Relaxed structures from a DFT study of the reaction SiH4(g) → SiH3* + H* (dissociative adsorption) at the two atoms of one dimer (bare As and bare As) on clean AlAs(001)-c(4×4)β; the dimer is the middle one of its block

They can include metastable forms, forms that only their symmetry keeps from distorting, and reference structures, such as a clean host or a free molecule. Many lattices were held, and may come from another functional. Learned potentials proposed many of the starting structures, and made any amorphous part.

A slab (24 Al, 38 As, 16 H and 1 Si atoms), relaxed in r2SCAN+rVV10 with the first 28 atoms held:
79
Lattice="11.331 0 0 0 11.331 0 0 0 27.5" pbc="T T F"
H 0.594 0.594 6
H 6.259 0.594 6
H 2.239 2.239 6
H 7.904 2.239 6
H 5.072 5.072 6
H 10.737 5.072 6
H 0.594 6.259 6
H 6.259 6.259 6
H 2.239 7.904 6
H 7.904 7.904 6
H 5.072 10.737 6
H 10.737 10.737 6
As 1.416 1.416 6.994
As 7.082 1.416 6.994
As 4.249 4.249 6.994
As 9.915 4.249 6.994
As 1.416 7.082 6.994
As 7.082 7.082 6.994
As 4.249 9.915 6.994
As 9.915 9.915 6.994
Al 2.833 0 8.41
Al 8.498 0 8.41
Al 0 2.833 8.41
Al 5.665 2.833 8.41
Al 2.833 5.665 8.41
Al 8.498 5.665 8.41
Al 0 8.498 8.41
Al 5.665 8.498 8.41
As 9.911 1.427 9.828
As 4.228 1.477 9.824
As 1.476 4.227 9.828
As 7.109 4.215 9.822
As 4.217 7.107 9.822
As 9.923 7.125 9.822
As 1.428 9.91 9.825
As 7.127 9.922 9.824
Al 5.698 0.062 11.189
Al 5.62 5.617 11.191
Al 0.058 5.697 11.193
Al 0.039 0.036 11.264
Al 2.887 2.885 11.324
Al 8.559 2.867 11.257
Al 2.867 8.559 11.253
Al 8.636 8.632 11.252
As 7.118 7.111 12.405
As 10.038 4.241 12.596
As 4.241 10.043 12.585
As 1.454 1.449 12.68
As 7.117 1.454 12.67
As 1.454 7.115 12.668
As 4.278 4.272 12.813
As 10.006 9.996 12.81
Al 5.717 8.543 13.735
Al 8.536 5.712 13.756
Al 2.875 0.052 14.14
Al 0.059 2.871 14.137
Al 8.627 0.226 14.172
Al 5.628 2.694 14.189
Al 2.696 5.625 14.178
Al 0.235 8.62 14.183
As 7.191 4.41 15.3
As 9.844 7.069 15.282
As 4.41 7.197 15.264
As 7.078 9.838 15.266
As 4.215 1.385 15.706
As 10.042 1.534 15.685
As 1.395 4.21 15.703
As 1.551 10.029 15.698
As 6.206 6.238 16.705
As 8.04 8.046 16.714
As 8.972 3.456 16.777
As 10.795 5.301 16.777
As 3.489 8.952 16.775
As 5.321 10.786 16.767
H 8.247 5.609 19.029
H 6.57 3.865 19.142
Si 7.485 4.715 19.938
H 8.438 3.866 20.688
H 6.699 5.551 20.876

A slab (24 Al, 38 As, 16 H and 1 Si atoms), relaxed in r2SCAN+rVV10 with the first 28 atoms held:
79
Lattice="11.331 0 0 0 11.331 0 0 0 27.5" pbc="T T F"
H 0.594 0.594 6
H 6.259 0.594 6
H 2.239 2.239 6
H 7.904 2.239 6
H 5.072 5.072 6
H 10.737 5.072 6
H 0.594 6.259 6
H 6.259 6.259 6
H 2.239 7.904 6
H 7.904 7.904 6
H 5.072 10.737 6
H 10.737 10.737 6
As 1.416 1.416 6.994
As 7.082 1.416 6.994
As 4.249 4.249 6.994
As 9.915 4.249 6.994
As 1.416 7.082 6.994
As 7.082 7.082 6.994
As 4.249 9.915 6.994
As 9.915 9.915 6.994
Al 2.833 0 8.41
Al 8.498 0 8.41
Al 0 2.833 8.41
Al 5.665 2.833 8.41
Al 2.833 5.665 8.41
Al 8.498 5.665 8.41
Al 0 8.498 8.41
Al 5.665 8.498 8.41
As 9.909 1.427 9.827
As 4.227 1.473 9.813
As 1.474 4.231 9.822
As 7.104 4.236 9.82
As 4.209 7.117 9.832
As 9.919 7.127 9.821
As 1.429 9.902 9.832
As 7.137 9.903 9.824
Al 5.687 0.041 11.166
Al 8.559 2.886 11.24
Al 0.061 5.707 11.183
Al 5.64 5.657 11.202
Al 0.016 0.01 11.266
Al 2.888 2.885 11.305
Al 2.864 8.56 11.283
Al 8.637 8.615 11.276
As 7.115 7.137 12.484
As 1.456 1.427 12.635
As 7.114 1.45 12.598
As 10.057 4.245 12.585
As 4.256 10.03 12.606
As 1.418 7.125 12.703
As 4.286 4.29 12.779
As 9.975 9.995 12.841
Al 8.567 5.705 13.767
Al 5.852 8.716 13.845
Al 2.868 0.059 14.121
Al 5.566 2.613 14.087
Al 0.081 2.839 14.095
Al 8.476 0.167 14.185
Al 2.694 5.602 14.152
Al 0.181 8.624 14.236
As 7.273 4.192 15.19
As 4.373 7.286 15.216
As 9.864 6.937 15.437
As 7.169 9.872 15.48
As 10.036 1.482 15.591
As 4.133 1.459 15.673
As 1.493 4.094 15.66
As 1.557 10.03 15.709
As 6.211 6.063 16.41
As 5.307 10.884 16.727
As 9.023 3.35 16.769
As 10.911 5.136 16.774
As 3.52 9.009 16.801
As 8.179 7.394 17.224
H 8.568 6.009 17.842
H 4.111 4.331 17.904
Si 5.285 5.101 18.367
H 6.347 4.245 18.939
H 4.918 6.205 19.28

A slab (24 Al, 38 As, 16 H and 1 Si atoms), relaxed in r2SCAN+rVV10 with the first 28 atoms held:
79
Lattice="11.331 0 0 0 11.331 0 0 0 27.5" pbc="T T F"
H 0.594 0.594 6
H 6.259 0.594 6
H 2.239 2.239 6
H 7.904 2.239 6
H 5.072 5.072 6
H 10.737 5.072 6
H 0.594 6.259 6
H 6.259 6.259 6
H 2.239 7.904 6
H 7.904 7.904 6
H 5.072 10.737 6
H 10.737 10.737 6
As 1.416 1.416 6.994
As 7.082 1.416 6.994
As 4.249 4.249 6.994
As 9.915 4.249 6.994
As 1.416 7.082 6.994
As 7.082 7.082 6.994
As 4.249 9.915 6.994
As 9.915 9.915 6.994
Al 2.833 0 8.41
Al 8.498 0 8.41
Al 0 2.833 8.41
Al 5.665 2.833 8.41
Al 2.833 5.665 8.41
Al 8.498 5.665 8.41
Al 0 8.498 8.41
Al 5.665 8.498 8.41
As 9.91 1.427 9.827
As 4.228 1.475 9.826
As 1.476 4.227 9.826
As 7.11 4.214 9.822
As 4.215 7.108 9.821
As 9.921 7.127 9.822
As 1.426 9.911 9.827
As 7.126 9.922 9.822
Al 5.698 0.058 11.191
Al 5.618 5.617 11.188
Al 0.058 5.697 11.19
Al 0.035 0.038 11.265
Al 2.885 2.884 11.323
Al 8.558 2.865 11.258
Al 2.865 8.556 11.254
Al 8.634 8.635 11.251
As 7.114 7.115 12.4
As 10.04 4.239 12.592
As 4.239 10.037 12.589
As 7.115 1.449 12.672
As 1.449 1.451 12.681
As 1.449 7.115 12.667
As 4.276 4.271 12.809
As 9.996 10.003 12.81
Al 8.534 5.712 13.74
Al 5.716 8.539 13.741
Al 2.867 0.048 14.136
Al 0.055 2.873 14.143
Al 8.623 0.232 14.186
Al 5.62 2.686 14.184
Al 2.692 5.622 14.175
Al 0.224 8.624 14.175
As 7.186 4.404 15.274
As 9.833 7.072 15.268
As 4.406 7.185 15.267
As 7.067 9.838 15.28
As 4.201 1.383 15.701
As 10.036 1.546 15.701
As 1.395 4.214 15.704
As 1.535 10.029 15.692
As 6.208 6.208 16.702
As 8.029 8.029 16.711
As 8.962 3.489 16.769
As 10.79 5.317 16.764
As 3.464 8.94 16.769
As 5.289 10.774 16.767
H 6.133 2.494 18.166
H 7.884 0.858 18.512
Si 6.908 1.747 19.188
H 5.98 0.933 20.007
H 7.629 2.706 20.059

A slab (24 Al, 38 As, 16 H and 1 Si atoms), relaxed in r2SCAN+rVV10 with the first 28 atoms held:
79
Lattice="11.331 0 0 0 11.331 0 0 0 27.5" pbc="T T F"
H 0.594 0.594 6
H 6.259 0.594 6
H 2.239 2.239 6
H 7.904 2.239 6
H 5.072 5.072 6
H 10.737 5.072 6
H 0.594 6.259 6
H 6.259 6.259 6
H 2.239 7.904 6
H 7.904 7.904 6
H 5.072 10.737 6
H 10.737 10.737 6
As 1.416 1.416 6.994
As 7.082 1.416 6.994
As 4.249 4.249 6.994
As 9.915 4.249 6.994
As 1.416 7.082 6.994
As 7.082 7.082 6.994
As 4.249 9.915 6.994
As 9.915 9.915 6.994
Al 2.833 0 8.41
Al 8.498 0 8.41
Al 0 2.833 8.41
Al 5.665 2.833 8.41
Al 2.833 5.665 8.41
Al 8.498 5.665 8.41
Al 0 8.498 8.41
Al 5.665 8.498 8.41
As 9.911 1.426 9.825
As 4.228 1.475 9.827
As 1.477 4.227 9.825
As 7.109 4.214 9.822
As 4.215 7.109 9.82
As 9.922 7.126 9.823
As 1.428 9.91 9.828
As 7.127 9.921 9.822
Al 5.698 0.056 11.191
Al 5.617 5.619 11.188
Al 0.059 5.695 11.191
Al 0.034 0.035 11.265
Al 2.885 2.884 11.323
Al 8.557 2.862 11.254
Al 2.867 8.557 11.256
Al 8.634 8.633 11.252
As 7.113 7.116 12.403
As 10.04 4.235 12.588
As 4.241 10.037 12.594
As 1.448 1.449 12.679
As 7.117 1.447 12.67
As 1.453 7.114 12.668
As 4.274 4.275 12.809
As 9.999 9.999 12.813
Al 8.534 5.707 13.735
Al 5.717 8.538 13.75
Al 2.866 0.05 14.137
Al 0.051 2.869 14.141
Al 8.622 0.225 14.186
Al 5.624 2.692 14.176
Al 2.692 5.622 14.182
Al 0.229 8.62 14.178
As 7.191 4.402 15.276
As 9.841 7.059 15.262
As 4.407 7.187 15.279
As 7.072 9.833 15.291
As 4.204 1.393 15.693
As 10.033 1.539 15.7
As 1.389 4.206 15.705
As 1.539 10.029 15.697
As 6.216 6.208 16.706
As 8.049 8.017 16.709
As 8.949 3.471 16.78
As 10.785 5.304 16.769
As 3.469 8.949 16.781
As 5.289 10.793 16.765
H 7.891 10.679 18.968
H 6.259 8.911 19.242
Si 6.931 10.055 19.909
H 5.913 11.045 20.327
H 7.661 9.552 21.097

A slab (24 Al, 38 As, 16 H and 1 Si atoms), relaxed in r2SCAN+rVV10 with the first 28 atoms held:
79
Lattice="11.331 0 0 0 11.331 0 0 0 27.5" pbc="T T F"
H 0.594 0.594 6
H 6.259 0.594 6
H 2.239 2.239 6
H 7.904 2.239 6
H 5.072 5.072 6
H 10.737 5.072 6
H 0.594 6.259 6
H 6.259 6.259 6
H 2.239 7.904 6
H 7.904 7.904 6
H 5.072 10.737 6
H 10.737 10.737 6
As 1.416 1.416 6.994
As 7.082 1.416 6.994
As 4.249 4.249 6.994
As 9.915 4.249 6.994
As 1.416 7.082 6.994
As 7.082 7.082 6.994
As 4.249 9.915 6.994
As 9.915 9.915 6.994
Al 2.833 0 8.41
Al 8.498 0 8.41
Al 0 2.833 8.41
Al 5.665 2.833 8.41
Al 2.833 5.665 8.41
Al 8.498 5.665 8.41
Al 0 8.498 8.41
Al 5.665 8.498 8.41
As 9.911 1.427 9.826
As 4.227 1.476 9.827
As 1.477 4.227 9.825
As 7.109 4.215 9.822
As 4.215 7.109 9.821
As 9.922 7.127 9.823
As 1.427 9.911 9.827
As 7.126 9.922 9.822
Al 5.697 0.058 11.19
Al 5.617 5.618 11.188
Al 0.06 5.697 11.189
Al 0.037 0.038 11.266
Al 2.884 2.885 11.325
Al 8.558 2.865 11.254
Al 2.866 8.558 11.255
Al 8.635 8.636 11.251
As 7.113 7.117 12.4
As 10.043 4.237 12.587
As 4.24 10.04 12.59
As 7.117 1.449 12.667
As 1.449 1.451 12.684
As 1.452 7.115 12.667
As 4.273 4.275 12.811
As 10 10.002 12.811
Al 8.54 5.713 13.732
Al 5.713 8.538 13.743
Al 2.871 0.053 14.14
Al 0.051 2.871 14.144
Al 8.623 0.23 14.182
Al 5.624 2.69 14.177
Al 2.69 5.624 14.183
Al 0.231 8.624 14.176
As 7.192 4.406 15.264
As 9.839 7.069 15.263
As 4.406 7.19 15.278
As 7.07 9.837 15.277
As 4.213 1.388 15.703
As 10.029 1.546 15.702
As 1.386 4.213 15.708
As 1.543 10.031 15.696
As 6.22 6.208 16.691
As 8.045 8.031 16.705
As 8.945 3.481 16.778
As 10.781 5.314 16.77
As 3.471 8.951 16.781
As 5.307 10.787 16.773
H 5.801 8.464 18.985
H 7.263 6.855 20.03
H 4.86 6.55 20.122
Si 5.956 7.545 20.141
H 5.905 8.335 21.392
